Formula & Space group & Functional & Mean atomic volume [Å³ per atom] \\
\hline
RbKPbSnBr2Cl4 & P-1 & r2SCAN+rVV10 & 32.7 \\